Simulation summary

monoclinic Mo3Cu (space group P2/m) by WC => lowest Γ-point phonon frequency excluding acoustic modes (imaginary reported as negative) 61.61 cm⁻¹